Simulation summary

Au4NiAgSn6 (space group P3m1, no. 156) / PBEsol / DOS within ~0.4 eV of E_F: 0.386 states/eV per atom
Zr2STe3 (space group P-3m1), on the lattice of Mo2STe3 / r2SCAN (remark: doubtful) / DOS within ~0.4 eV of E_F: 0.841 states/eV per atom
Ta4WHfC6 (space group P3m1, no. 156) / PBEsol / DOS within ~0.4 eV of E_F: 0.318 states/eV per atom
Sn5Si6 (space group C2/c), at 8 GPa / TPSS / DOS within ~0.4 eV of E_F: 0.437 states/eV per atom
HfMo2N3 (space group P-3m1, no. 164) / PBEsol / DOS within ~0.4 eV of E_F: 0.374 states/eV per atom
WMoS4 (space group Pm) / LDA / DOS within ~0.4 eV of E_F: 0.307 states/eV per atom
Ga3NPAs (space group Cm, no. 8), +1% (001) biaxial strain, out-of-plane dimension fixed / PBEsol / DOS within ~0.4 eV of E_F: 0.034 states/eV per atom / energy difference ΔE with respect to the unstrained lattice: 2.379 meV per atom / average of the two in-plane principal stresses (tension taken as positive): 2.199 GPa
TiNi4As2 (space group P42/mnm), -1.5% uniaxial strain along [110] / PBE / DOS within ~0.4 eV of E_F: 0.854 states/eV per atom / energy difference ΔE with respect to the unstrained lattice: 1.303 meV per atom / longitudinal stress in uniaxial tension (+) or compression (−): -2.412 GPa
Zr3AlC2 (space group P6_3/mmc, no. 194), at the lattice parameters of Nb3AlC2 / PBEsol+SOC / DOS within ~0.4 eV of E_F: 0.387 states/eV per atom
WMoSi4 (space group Cmme, no. 67), -2% biaxial strain parallel to (010) / optB88-vdW / DOS within ~0.4 eV of E_F: 0.136 states/eV per atom / energy difference ΔE with respect to the unstrained lattice: 16.80 meV per atom / average of the two in-plane principal stresses (tension taken as positive): -9.993 GPa
tetragonal Ta (space group P4_2/mnm, no. 136) / PBEsol / DOS within ~0.4 eV of E_F: 0.871 states/eV per atom
FePd2Pt (space group Fmmm, no. 69), ferromagnetic (010) sheets with alternating magnetization / r2SCAN / DOS within ~0.4 eV of E_F: 0.852 states/eV per atom / largest on-site spin moment: 3.494 μ_B